Simulation summary

Formula, Space group, System, Functional, Remark, Result, expt.
Sr4Cd3Tl, "I4/mmm, #139", -, "phonons alone in r2SCAN, at 300 K", -, mean free path of conduction electrons at room temperature with the r2SCAN meta-GGA 6.5 nm, -
(110) Zr3SnO8 surface, "P-43m, #215", -, PBEsol, -, γ_surf 1.87 J m⁻², -
LiInSiO4, "Pnma, #62", -, r2SCAN, without LO-TO splitting, highest-frequency Γ mode without LO–TO splitting 1044 cm-1, -
NaCl-type PmN, -, -, r2SCAN, -, ρ 7.94 g cm⁻³; decomposition energy (negative if stable) -274 meV per atom, -
Ho2ZnSb4, "P-4m2, #115", -, r2SCAN, 4f moments left out, magnetic moment 0.00 Bohr magnetons per atom, -
cubic perovskite SrGeO3, -, -, r2SCAN, -, magnetic moment 0.00 Bohr magnetons per atom, -
NaMgSb, "P4/nmm, #129", -, the Wannier-Mott model (on r2SCAN's masses and permittivity), by the Wannier-Mott model, computed binding energy of the exciton associated with the optical gap 0.04 eV, -
BaAs8, "P-1, #2", -, r2SCAN, -, formation enthalpy -0.36 eV per atom, -
Zn3V2O8, Cmce, -, r2SCAN, -, ρ 4.91 g cm⁻³; decomposition energy (negative if stable) 0 meV per atom; cohesive energy (E_coh) 4.96 eV per atom, density = 5000 kg/m³
GaN, -, carriers: electrons, "full matrix elements in PBEsol, on HSE06's bands", -, mobility of electrons from a full-matrix-element calculation 1800 cm2/V·s, -
ZnInAsSe, "Pmn2_1, #31", temperature: 300, r2SCAN, -, "κ_L along the highest-κ direction at room temperature (r2SCAN, BTE) 10.32 W m-1 K-1; κ_L (avg., isotopically pure, 300 K, r2SCAN-BTE) 10.01 W m-1 K-1; r2SCAN BTE 4ph share of heat-carrying phonon scattering at room temperature 12.4 %; Λ at κ_cum/κ_L = 0.5 (r2SCAN phonon BTE, 300 K) 154.6 nm; r2SCAN phonon thermal conductivity in the a direction at room temperature from Boltzmann transport theory 10.04 W m-1 K-1; κ_lat,b (300 K, BTE, r2SCAN) 10.32 W m-1 K-1", -
La2Fe2Co15, "R-3m, #166", -, r2SCAN, -, bulk modulus B 134 GPa, -
CuMgGaSe3, "Cm, #8", -, DD-r2SCANH with spin-orbit coupling, -, "bandgap difference (lowest direct − fundamental, DD-r2SCANH) 0.00 eV", -
CaIrSn, P4/nmm, -, "r2SCAN+rVV10, from the Fermi surface", -, mean plasma energy ħω_p 3.39 eV, -
LiCo(PO4)(OH), P-1, -, r2SCAN+U, -, volume 8.8 Å^3/atom, -
Y2Nb2C3, "C2/m, #12", -, r2SCAN, -, volume 15.7 Å^3/atom, -